Simulation summary

Co2Pt4Ni3 in C2/m, (001) surface, 12.8 Å film by DFT (PBEsol) => density of states N(E) averaged over approximately EF ± 0.2 eV 1.207 states/eV per atom, spin polarization P close to the Fermi level -60.34 %, maximum site-projected spin moment 1.984 μ_B
Pd2Cu3Ga8 (010) in Cmmm, orthorhombic, slab thickness = 6.1 Å by HSE06 hybrid DFT (remark: doubtful) => density of states N(E) averaged over approximately EF ± 0.2 eV 0.402 states/eV per atom
W5RuPt4 in P4/mmm by vdW-DF3-opt1 => density of states N(E) averaged over approximately EF ± 0.2 eV 0.627 states/eV per atom
TiCrC in R3m, (11-20) surface, 7.4 Å film by WC => density of states N(E) averaged over approximately EF ± 0.2 eV 0.773 states/eV per atom
NaCl-type ScAs (001), slab thickness = 10.8 Å by DFT (PBEsol) => density of states N(E) averaged over approximately EF ± 0.2 eV 0.137 states/eV per atom
Co5Pd in P-3m1, trigonal by DFT (PBEsol) => density of states N(E) averaged over approximately EF ± 0.2 eV 1.092 states/eV per atom, spin polarization P close to the Fermi level -70.56 %, maximum site-projected spin moment 1.777 μ_B
CoPt5 (101) in P4/mmm, tetragonal, slab thickness = 10.6 Å by DFT (PBEsol) => density of states N(E) averaged over approximately EF ± 0.2 eV 1.359 states/eV per atom, spin polarization P close to the Fermi level -11.25 %, maximum site-projected spin moment 2.095 μ_B
AgC2S2O6F6 in P-1, triclinic, two-dimensional crystal, 2-layer stack by rVV10 => density of states N(E) averaged over approximately EF ± 0.2 eV 0.149 states/eV per atom
Ti2NbCN2 (100) in I4mm, tetragonal, slab thickness = 6.1 Å by r2SCAN+D3(BJ)-ATM => density of states N(E) averaged over approximately EF ± 0.2 eV 0.493 states/eV per atom
Nb5Ir4Rh in P4/mmm, (101) surface, 8.4 Å film by optB88-vdW => density of states N(E) averaged over approximately EF ± 0.2 eV 0.873 states/eV per atom
PtPd6Au2 (100) in C2/m, monoclinic, slab thickness = 12.5 Å by r2SCAN meta-GGA => density of states N(E) averaged over approximately EF ± 0.2 eV 1.501 states/eV per atom
MoAl (100) in P4/nmm, tetragonal, slab thickness = 9.6 Å by HSEsol => density of states N(E) averaged over approximately EF ± 0.2 eV 0.493 states/eV per atom